Q: What does r²SCAN give for a Ga atom (bonded to 4 O; 3.81 Å from the defect) at an O vacancy holding one H (charge +1; as H on metal; the missing O was bonded to 2 In and 2 Zn; nearest metals Zn at 1.7 Å, Zn at 2.0 Å, In at 2.1 Å, In at 3.0 Å and In at 3.5 Å) in melt-quenched amorphous InGaZnO4 (quench rate 270 K/ps) (remark: such values missed their lab check; a learned potential made the glass)?
A: The ⁷¹Ga quadrupolar coupling constant C_Q is -18.5 MHz and the EFG tensor asymmetry is 0.64.